Simulation summary

r2SCAN predicts that Gd3NiPdAgIn3 in P-6 has an electrons per atom (filled shells, Gd 5d) of 2.1, a band centre from the Fermi level (filled shells, Gd 5d) of -2.25 eV, an electrons per atom (filled shells, Gd 4f) of 7.0, a band centre from the Fermi level (filled shells, Gd 4f) of -5.55 eV, an electrons per atom (filled shells, Ni 3d) of 8.9 and a band centre from the Fermi level (filled shells, Ni 3d) of -1.58 eV.